| compound | symmetry | system | method | Ni magnetic moment [μB] | N magnetic moment [μB] |
|---|---|---|---|---|---|
| Cu | Fm-3m | Ni-N pair (Ni on Cu's site and interstitial N), 108-site supercell, 3.14 Å apart, sharing 3 host neighbours, N beside 6 Cu | r2SCAN | 0.00 | 0.00 |